DFT results

Task: estimate the HSE06 result for ordered CaSe₀.₈Te₀.₂ (I4/m, tetragonal) (remark: doubtful).
Answer: electron effective mass m* 0.37 m₀